| Formula | Symmetry | System | Functional | Volume [Å³/atom] |
|---|---|---|---|---|
| HfVO4 | P4/mmm | - | CHGNet 0.3.0 (machine-learned potential) | 10.1 |
| L12 PtNi₃ | No. 221 | - | PBE | 12.2 |
| orthorhombic ZrTaSiGe | No. 47 | at 4 GPa | PBE | 17.1 |
| eta-Cu2In | P63/mmc | at 2.5 GPa | PET-OMat-S (machine-learned potential) | 15.0 |